HISS run on rhombohedral Ag2GaSc4Zn(11-20) slab (R-3m), slab thickness = 9.5 Å finished: work function = 3.8 eV
DFT-PBEsol run on FeNiTe, Mn substitutional on Fe (MnFe) in a sheet, on 1 of 8 sublattice sites finished: work function = 4.0 eV